MnFeZn in I4mm / r²SCAN / nearest neighbours (Fe–Fe) 2.60 Å / nearest neighbours (Mn–Mn) 2.60 Å / nearest neighbours (Zn–Zn) 2.60 Å
Pd₅Sb₂ in C2/m / r²SCAN / nearest neighbours (Pd–Sb) 2.67 Å
W2TeSe3 in P-6m2 / r2SCAN+rVV10 / nearest neighbours (W–Se) 2.54 Å / nearest neighbours (W–Te) 2.70 Å
Ca₃CuAl₃Si₂ in P-62m / r²SCAN / nearest neighbours (Al–Si) 2.69 Å / nearest neighbours (Cu–Al) 2.72 Å / nearest neighbours (Ca–Cu) 2.90 Å
C₆H₅Cl₃Se in P-1 / r2SCAN+rVV10 / nearest neighbours (C–H) 1.08 Å / nearest neighbours (C–C) 1.39 Å / nearest neighbours (C–Se) 1.95 Å / nearest neighbours (Se–Cl) 2.24 Å
Nb₆WMn in I4/mmm / r²SCAN / nearest neighbours (Nb–Mn) 2.79 Å / nearest neighbours (Nb–W) 2.79 Å / nearest neighbours (Nb–Nb) 2.82 Å
Pd₄Cu₃In in I4/mmm / r²SCAN / nearest neighbours (Pd–Cu) 2.58 Å / nearest neighbours (Pd–In) 2.70 Å
TiNbMnRu in P4mm / r²SCAN / nearest neighbours (Nb–Mn) 2.62 Å / nearest neighbours (Ti–Mn) 2.62 Å / nearest neighbours (Ti–Ru) 2.66 Å
LiCe₂MnS₅ in Cmc2₁ / r²SCAN / nearest neighbours (Li–S) 2.32 Å / nearest neighbours (Mn–S) 2.36 Å / nearest neighbours (Ce–S) 2.86 Å
MnRhAs in P2₁/c / r²SCAN / nearest neighbours (Rh–As) 2.47 Å / nearest neighbours (Mn–As) 2.53 Å
SrLaBr₅ in P2₁/m / r2SCAN+rVV10 / nearest neighbours (La–Br) 2.93 Å / nearest neighbours (Sr–Br) 3.02 Å
Ta₆NbMo₅ in Cmmm / r²SCAN / nearest neighbours (Ta–Mo) 2.76 Å / nearest neighbours (Ta–Nb) 2.82 Å
ZrRuIrZn in Pmmm / r²SCAN / nearest neighbours (Ir–Zn) 2.71 Å / nearest neighbours (Zr–Ru) 2.71 Å
antiperovskite Ni₃CdN / r²SCAN / nearest neighbours (Ni–N) 1.91 Å / nearest neighbours (Ni–Cd) 2.70 Å
LiRu₂O₄ in Pnma / r²SCAN / nearest neighbours (Ru–O) 1.93 Å / nearest neighbours (Li–O) 2.04 Å
KEuPd₂F₈ in I422 / r²SCAN / nearest neighbours (Pd–F) 1.98 Å / nearest neighbours (Eu–F) 2.38 Å / nearest neighbours (K–F) 2.61 Å
RbMgAuTe₂ in Cmme / r2SCAN+rVV10 / nearest neighbours (Au–Te) 2.59 Å / nearest neighbours (Mg–Te) 2.82 Å / nearest neighbours (Rb–Te) 3.80 Å
C₁₅H₁₂ClN₃O₄ in Cc / r2SCAN+rVV10 / nearest neighbours (C–Cl) 1.73 Å
Tl₂F₅ in C2/c / r²SCAN / nearest neighbours (Tl–F) 2.24 Å
Sr2Pd12Cu5 in R-3m / r²SCAN / nearest neighbours (Cu–Cu) 2.45 Å / nearest neighbours (Pd–Cu) 2.55 Å / nearest neighbours (Sr–Pd) 3.22 Å
CaIrPdSn₂ in P4/nmm / r²SCAN / nearest neighbours (Ir–Sn) 2.56 Å / nearest neighbours (Pd–Sn) 2.65 Å / nearest neighbours (Ca–Pd) 3.46 Å
Y₄HfRh₅ in P4/mmm / r²SCAN / nearest neighbours (Hf–Rh) 2.80 Å / nearest neighbours (Y–Rh) 2.92 Å
LaAu2Ga2Sn in P-3m1 / r²SCAN / nearest neighbours (Au–Ga) 2.63 Å / nearest neighbours (Au–Sn) 3.04 Å / nearest neighbours (La–Ga) 3.20 Å
YbNb₂O₆ in C2/m / r²SCAN / nearest neighbours (Nb–O) 1.84 Å / nearest neighbours (Yb–O) 2.30 Å
LuOBr (lutetium oxide bromide) in R-3m / r2SCAN+rVV10 / nearest neighbours (Lu–O) 2.22 Å / nearest neighbours (Lu–Br) 2.87 Å
Ra₂CeAg₅S₆ in C2/m / r²SCAN / nearest neighbours (Ag–S) 2.40 Å / nearest neighbours (Ce–S) 2.87 Å / nearest neighbours (Ra–S) 3.27 Å
Sr₈CaMg₂ in C2/m / r²SCAN / nearest neighbours (Sr–Mg) 3.55 Å / nearest neighbours (Sr–Ca) 3.90 Å
Sr9Cr5O18 in Cmc21 / r2SCAN+U / nearest neighbours (Cr–O) 1.78 Å / nearest neighbours (Sr–O) 2.35 Å
Rb₃Tm₂SbTe₆ in C2/m / r2SCAN+rVV10 / nearest neighbours (Tm–Te) 3.06 Å / nearest neighbours (Sb–Te) 3.08 Å / nearest neighbours (Rb–Te) 3.60 Å
Rb₂Pu(BO₃)₂ in R-3m / r2SCAN+U / nearest neighbours (B–O) 1.38 Å / nearest neighbours (Pu–O) 2.24 Å / nearest neighbours (Rb–O) 2.95 Å
RhZn2In in I4/mmm / r²SCAN / nearest neighbours (Rh–In) 2.71 Å / nearest neighbours (Zn–Zn) 2.71 Å
Ag₂CoV₂Te₆ in C2/m / r2SCAN+rVV10 / nearest neighbours (Co–Te) 2.58 Å / nearest neighbours (Ag–Te) 2.69 Å / nearest neighbours (V–Te) 2.69 Å